Mg5 Rh2 Y1 (space group Immm) by r²SCAN → wavelength (dip in reflectance) 440 nm, reflectance (dip in reflectance) 52 %
Nb3In (space group Cmcm) by r²SCAN → wavelength (dip in reflectance) 490 nm, reflectance (dip in reflectance) 51 %
Hf3Zr3NbN8 (space group R-3m) by r²SCAN → wavelength (dip in reflectance) 500 nm, reflectance (dip in reflectance) 6 %
Hf1 Rh3 Sc2 (space group P4/mmm) by r²SCAN → wavelength (dip in reflectance) 420 nm, reflectance (dip in reflectance) 31 %
Ba1 Ga4 Ge3 (space group P4/mmm) by r²SCAN → wavelength (dip in reflectance) 540 nm, reflectance (dip in reflectance) 61 %
hcp Ru (space group P63/mmc) by r²SCAN → wavelength (dip in reflectance) 410 nm, reflectance (dip in reflectance) 69 %
Ga2 Mg3 Zn7 (space group R-3m) by r²SCAN → wavelength (dip in reflectance) 580 nm, reflectance (dip in reflectance) 78 %
NaCl-type lanthanum bismuthide by r2SCAN+rVV10 → wavelength (dip in reflectance) 650 nm, reflectance (dip in reflectance) 37 %
Au8 Zn1 (space group Immm) by r²SCAN → wavelength (dip in reflectance) 460 nm, reflectance (dip in reflectance) 38 %
C2 Ho1 Mo1 (space group Pnma) by r²SCAN → wavelength (dip in reflectance) 490 nm, reflectance (dip in reflectance) 45 %
In1 Rh6 Sc5 (space group Cmmm) by r²SCAN → wavelength (dip in reflectance) 440 nm, reflectance (dip in reflectance) 31 %
Ba1 Ga2 Ge1 Mn1 (space group P4/mmm) by r²SCAN → wavelength (dip in reflectance) 520 nm, reflectance (dip in reflectance) 48 %
ScFe2Ga2C (space group P4/mmm) by r²SCAN → wavelength (dip in reflectance) 410 nm, reflectance (dip in reflectance) 41 %
BaAgZn2 (space group R3m) by r²SCAN → wavelength (dip in reflectance) 420 nm, reflectance (dip in reflectance) 28 %
YIrB4 (space group Pbam) by r²SCAN → wavelength (dip in reflectance) 670 nm, reflectance (dip in reflectance) 37 %
In1 Pt1 Sr1 (space group P-62m) by r²SCAN → wavelength (dip in reflectance) 450 nm, reflectance (dip in reflectance) 38 %
In1 Mg2 Sn2 Sr1 (space group P-3m1) by r²SCAN → wavelength (dip in reflectance) 410 nm, reflectance (dip in reflectance) 63 %
Au2 Cd3 Y3 (space group P-62m) by r²SCAN → wavelength (dip in reflectance) 500 nm, reflectance (dip in reflectance) 47 %
Al1 Ca6 Zn5 (space group Cmmm) by r²SCAN → wavelength (dip in reflectance) 650 nm, reflectance (dip in reflectance) 45 %
C1 Mg1 Sb1 Sc2 (space group P4/mmm) by r²SCAN → wavelength (dip in reflectance) 560 nm, reflectance (dip in reflectance) 37 %
Co4 Mn5 Ru1 (space group P4/mmm) by r²SCAN → wavelength (dip in reflectance) 650 nm, reflectance (dip in reflectance) 46 %
Ni2Ir (space group I4/mmm) by r²SCAN → wavelength (dip in reflectance) 500 nm, reflectance (dip in reflectance) 65 %
Ni6 Ta1 Zr1 (space group P-6m2) by r²SCAN → wavelength (dip in reflectance) 630 nm, reflectance (dip in reflectance) 57 %
Ir2 Mg1 V1 (space group P4/mmm) by r²SCAN → wavelength (dip in reflectance) 570 nm, reflectance (dip in reflectance) 53 %